Calculated properties

r2SCAN run on CuPd2Mg (#123), point defect Zn_Pd, 1 of 16 replaced finished: energy of substitution = 0.34 eV
HSE06 run on Al4Ag (#139), point defect Cd_Ag, 1 of 5 replaced (remark: doubtful: it includes the strain energy of another functional's geometry) finished: energy of substitution = 0.53 eV
PBEsol run on delta′-SrSiO3, point defect Se_O (site 3 of 6), 1 of 24 replaced finished: energy of substitution = 5.05 eV
r2SCAN run on MnCo3Ga4 (P4/mmm), Ir substituting for Co (8-fold site), 1 in 12 (remark: doubtful: the cells may be in different spin or electronic states, so their differences needn't come from the stated change) finished: energy of substitution = -0.03 eV
HSE06 run on GeCu2O4 (#70), vanadium atom occupying a Cu lattice site, 1 of 8 replaced (remark: doubtful: it includes the strain energy of another functional's geometry) finished: energy of substitution = -3.16 eV
BLYP run on ordered InP0.4As0.2Sb0.4 (#119), point defect Sn_In (next to 2 P and 2 Sb), 1 of 25 replaced (remark: doubtful: it includes the strain energy of another functional's geometry) finished: energy of substitution = 0.50 eV
BLYP run on Ga3Sc5 (#12), point defect Y_Sc (site 3 of 4), 1 of 20 replaced (remark: doubtful: it includes the strain energy of another functional's geometry) finished: energy of substitution = 0.01 eV
PET-OMat-S (machine-learned potential) run on Ni3IrHf2Si4 (#115), point defect Al_Ni (8-fold site), 1 of 12 replaced finished: energy of substitution = 0.64 eV
AM05 run on ZnCaF5 (#15), point defect Cd_Zn, 1 of 4 replaced (remark: doubtful: it includes the strain energy of another functional's geometry) finished: energy of substitution = 0.65 eV
HSE06 run on Au2CaGe2 (#139), point defect Al_Ge, 1 of 10 replaced finished: energy of substitution = -0.42 eV
LDA run on BiIO4 (#29), point defect P_O (site 2 of 4), 1 of 16 replaced (remark: doubtful: it includes the strain energy of another functional's geometry) finished: energy of substitution = 4.99 eV
LDA run on AlAgS2 (#156), point defect Hg_Ag, 1 of 9 replaced (remark: doubtful: it includes the strain energy of another functional's geometry) finished: energy of substitution = 0.72 eV